{"compound": "La2RhSi3", "space_group": "#191", "system": "after r2SCAN structural relaxation", "method": "r2SCAN + Boltzmann transport with a constant mean free path", "remark": "not checked against measurements", "[ρ(B) − ρ(0)]/ρ(0) (orbital, B ⊥ J, mean of three axes, Bλ = 100 T nm) [%]": 4.5, "[ρ(B) − ρ(0)]/ρ(0) (orbital, B ⊥ J, mean of three axes, Bλ = 1000 T nm) [%]": 94, "orbital magnetoresistance with field parallel to current (average of three axes, B times mean free path = 100 T nm) [%]": 2.6, "orbital magnetoresistance with field parallel to current (average of three axes, B times mean free path = 1000 T nm) [%]": 34}
{"compound": "Mg_Ga accompanied by added H near the interface of an a-SiO2 layer on a-InGaZnO4 (model #2)", "system": "3.9 Å deep in a-InGaZnO4, measured from interface 1", "method": "r²SCAN", "remark": "one site in one model; not checked against measurements", "defect passivation energy, H2 molecule reference, mid-gap Fermi level of amorphous InGaZnO4 (negative = energy released) [eV]": -1.95}
{"compound": "silicon (100) (clean p(2×2) asymmetric-dimer starting surface, HCl uptake 5.1 nm⁻²)", "system": "recoil ejection of Cl from the surface, single trajectory, topmost Cl bonded to 1 surface Si atom and given 5.14 eV of kinetic energy along the outward normal, 1.18 nm² supercell, T = 0 K", "method": "r2SCAN molecular dynamics", "maximum force opposing ejection of the Cl atom [eV/Å]": 2.75, "vertical rise Δz of Cl at maximum force [Å]": 0.60, "off-normal flight angle at the point of Cl escape [degrees]": 10, "lateral kinetic energy of the Cl atom as it clears the surface [eV]": 0.02, "slab KE as Cl clears the surface [eV]": 0.30, "maximum displacement magnitude among slab atoms when the Cl recoil has just cleared the surface [Å]": 1.72}
{"compound": "gas-phase ion-pair formation e⁻ + Mo(C4H6) → Mo⁻ + 1,3-C4H6⁺ + e⁻", "system": "ligand: butadiene", "method": "PBE0-D3(BJ)//ωB97X-D3(BJ)", "remark": "not checked against measurements; a ground state's spin is unsure", "thermochemical threshold at 0 K [eV]": 9.51}
{"compound": "zinc-blende gallium(III) phosphide", "system": "vanadium on the Ga site", "method": "r2SCAN with HSE06 band edges", "remark": "less sure for a partly filled d or f shell; this method missed its lab check", "acceptor ionization energy (0/-) [eV]": 1.70, "(0/-) thermodynamic transition level below the conduction band edge [eV]": 0.56}
{"compound": "GaEt3 adsorbed on bare Si0.5Ge0.5(100), with buckled dimers (p(2×2))", "system": "0.82 intact molecules per nm²", "method": "rev-vdW-DF2//r2SCAN+rVV10", "remark": "the same calculation in r2SCAN+rVV10 missed its lab check; one random arrangement of the alloy; at best metastable, as a reacted form is lower in r2SCAN+rVV10", "adsorption energy (negative if bound) [eV]": -1.05}
{"compound": "orthorhombic antipolar HfO2 (space group No. 61, Pbca) containing tin on 37.5% of its cation sites", "system": "σ = 0, single SQS configuration, Hf20Sn12O64", "method": "LDA", "remark": "not checked against measurements; the monoclinic phase is strongly distorted", "total energy difference with respect to the monoclinic polymorph [meV per formula unit]": 24.8}
{"compound": "pair of neutral Li and Te atoms in vacuum", "system": "energetically lowest electronic state obtained", "method": "scalar-relativistic r2SCAN", "highest occupied orbital eigenvalue ε_H at 1.4 Å [eV]": -5.44, "highest occupied orbital eigenvalue ε_H at 1.5 Å [eV]": -5.79, "highest occupied orbital eigenvalue ε_H at 1.6 Å [eV]": -5.59, "highest occupied orbital eigenvalue ε_H at 1.8 Å [eV]": -5.26, "highest occupied orbital eigenvalue ε_H at 2 Å [eV]": -4.88}
{"compound": "amorphous Ta2O5 film surface with an areal OH density of 4.7/nm²", "system": "H2O adsorbed on a full inhibitor layer of acetic acid (bound by AcOH + OH* → C2H3O2* + H2O; 3.9 per nm²), simulation cell cross-section 1.27 nm²", "method": "HSE06-D3(BJ)//r2SCAN+rVV10", "remark": "r2SCAN+rVV10 missed its lab check on layers' densities and losses; includes a rearrangement of the surface; one patch of a glass that a learned potential made; the reference surface relaxed to a lower form; the slab has a lower form", "E_ads of the molecule (negative = bound) [eV]": -1.06}
{"compound": "CH3-functionalized a-SiO2 with 4.1 Si-CH3 sites per nm²", "system": "O atom (in C5H2F6O2; bonded to C, and to Si of the surface; accepting an H bond from O) of reacted hexafluoroacetylacetone (enol) (turned into C6H5F6O2 (with CH3 from the slab, on Si)), θ = 0.69 nm⁻²", "method": "r2SCAN ΔSCF on r2SCAN+rVV10 geometries", "remark": "its lab check passed, but had no case like this; one small patch, and a learned potential made the glass; other products may be lower", "O 1s XPS binding energy referred to the vacuum level of the surface before adsorption and calibrated to a single measured peak [eV]": 537.77, "O 1s core-level shift with respect to the substrate line [eV]": 0.43, "initial-state contribution to the O 1s core-level shift relative to the substrate peak [eV]": 0.65, "relaxation contribution to the O 1s chemical shift with respect to the substrate peak [eV]": -0.22}
{"compound": "W native oxide, modeled as a-WO3 with 4.1 OH/nm²", "system": "reaction Hf(NMe2)4 → HfC8H24N4(H2)* (in which the surface's O-H bond parts, with what it took from the surface in brackets; Hf(NMe2)4 = tetrakis(dimethylamido)hafnium) at a full inhibitor layer of (dimethylamino)trimethylsilane (bound by SiMe3(NMe2) + H* → SiC3H9* + C2H7N; 2.7 per nm²), less one molecule per cell,, 1.46 nm² slab cell, gas phase at 10 Pa", "method": "transition-state theory on r2SCAN+rVV10", "remark": "not checked against measurements; an unconfirmed saddle; one patch of a glass that a learned potential made; with estimated vibrations", "Arrhenius activation energy of the reaction from the adsorbed state at 250 °C [eV]": 0.95, "lg(A/s⁻¹) for the forward reaction of the adsorbed reactant, T = 250 °C": 9.6, "log k (base 10, k in s⁻¹) for the surface reaction from the adsorbed state at 250 °C": 0.4, "log10 of the backward rate constant (s⁻¹) at 250 °C": 4.7, "log10 of the gross forward rate per site in s⁻¹ at 250 °C, not corrected for the reverse reaction": -8.3}
{"compound": "indium gallium zinc oxide", "space_group": "#160", "system": "Ta on the Ga site (Ta(Ga))", "method": "DD-RSH-CAM", "remark": "a further charge may be stable", "most positive thermodynamically stable charge state [e]": 2, "lowest value of q among the stable charge states [e]": 0.00}